formula	symmetry	method	cell volume per atom [Å^3/atom]
Mo3SSe4Te	Cm, no. 8	r²SCAN+D3(BJ)	21.0